Computed values

Task: estimate the r2SCAN+rVV10 result for BaK₂Nb₂O₇ (I4/mmm).
Answer: mass density 4.87 g cm⁻³, ΔE vs. competing phases -27 meV per atom and atomisation energy per atom 6.04 eV/atom